DFT results

According to HSE06 hybrid DFT, a neutral vacancy on the Zn sublattice (V_Zn) (12-fold site) in NiAg₂Zn₅ in I4/mmm, No. 139 (32-atom cell) has a density of states within about 0.4 eV of the Fermi level of 0.218 states/eV per atom. At the DFT (PBEsol) level, a neutral Sc-on-Zr antisite (Sc_Zr) in ScZr₂Au₆ in C2/m, No. 12 (27-atom cell) shows a density of states within about 0.4 eV of the Fermi level of 0.444 states/eV per atom. At the DFT (PBEsol) level, Hf substituting for Ti in ScTiNi in P-62m (1 in 9) shows a density of states within about 0.4 eV of the Fermi level of 0.911 states/eV per atom. At the DFT (PBEsol) level, Ti₅Si₂N₃ in Immm, No. 71 shows a density of states within about 0.4 eV of the Fermi level of 0.651 states/eV per atom and a highest zone-centre vibration of the computed cell of 696.5 cm⁻¹. At the HSE06 hybrid DFT level, Ca2ZnCu11Ge4 in I4/mmm shows a density of states within about 0.4 eV of the Fermi level of 0.231 states/eV per atom. According to r2SCAN meta-GGA, a neutral vacancy on the In sublattice (V_In) (site 1 of 3) in Ba₂Zn₃In₄Sn in P4̄m2, No. 115 (30-atom cell) has a density of states within about 0.4 eV of the Fermi level of 0.368 states/eV per atom. At the r2SCAN+D3(BJ) level, Ge replacing Ga (Ge_Ga) (site 3 of 3) in Sr₂Ga₃ in C2/c, No. 15 (1 in 18) shows a density of states within about 0.4 eV of the Fermi level of 0.491 states/eV per atom. According to r2SCAN meta-GGA, SrZn₂ in P6₃/mmc, No. 194 has a density of states within about 0.4 eV of the Fermi level of 0.487 states/eV per atom.